MgScZr (space group I4mm)
functional: LAK
DOS near E_F (about ±0.2 eV): 0.715 states/eV per atom
average band velocity magnitude at E_F: 2.869 10⁵ m/s

CaLaPd2As2 (space group P-3m1)
functional: DFT-LDA
DOS near E_F (about ±0.2 eV): 0.325 states/eV per atom